formula, space group, system, method, result
tetragonal LaAgPb2, P4/nmm, in the unit cell of LaAgSb2, PBEsol, average nearest-neighbor distance ⟨d_NN⟩ 3.019 angstrom; average distance from the Pb site to its first coordination shell 3.157 angstrom
tetragonal Mg2HgSSe2, I-4m2, in the unit cell of Cd2HgSSe2, PBEsol, average nearest-neighbor distance ⟨d_NN⟩ 2.582 angstrom; mean distance d_avg of the 4 nearest atoms from the Mg site 2.569 angstrom
cubic HfN, Fm-3m, in the unit cell of HfC, PBEsol, average nearest-neighbor distance ⟨d_NN⟩ 2.304 angstrom; mean distance d_avg of the 6 nearest atoms from the N site 2.304 angstrom
trigonal MgZn2S2Te, P3m1, in the unit cell of CdZn2S2Te, PBEsol, average nearest-neighbor distance ⟨d_NN⟩ 2.437 angstrom; mean distance d_avg of the 4 nearest atoms from the Mg site 2.479 angstrom
tetragonal TiCu, P4/mmm, in the unit cell of TiGa, PBEsol, average nearest-neighbor distance ⟨d_NN⟩ 2.771 angstrom; mean distance d_avg of the 12 nearest atoms from the Cu site 2.774 angstrom
rutile OsO2, -, "(001) plane strained biaxially by +3%, remaining dimensions unchanged", PBEsol, average nearest-neighbor distance ⟨d_NN⟩ 1.994 angstrom; distance from osmium to the closest atom in its first coordination shell 1.994 angstrom; d_max from Os to its first coordination shell 2.023 angstrom
2H-SnS2, -, "(0001) plane strained biaxially by +1.6%, remaining dimensions unchanged", PBE+D3(BJ), average nearest-neighbor distance ⟨d_NN⟩ 2.600 angstrom; distance from sulfur to the closest atom in its first coordination shell 2.600 angstrom; d_max from S to its first coordination shell 2.600 angstrom
zinc-blende AlP, -, "+2.4% [001] uniaxial strain, lateral dimensions fixed", PBEsol, average nearest-neighbor distance ⟨d_NN⟩ 2.387 angstrom; distance from aluminum to the closest atom in its first coordination shell 2.387 angstrom; d_max from Al to its first coordination shell 2.387 angstrom